Computed values

Q: What does r²SCAN+U, averaged at 300 K give for InCrO3 (R3c, no. 161)?
A: The avg. mh* is 3.37 m₀.

Task: estimate the r²SCAN+rVV10, averaged at 300 K result for AuI (gold(I) iodide) (I41/amd, no. 141).
Answer: avg. mh* 0.78 m₀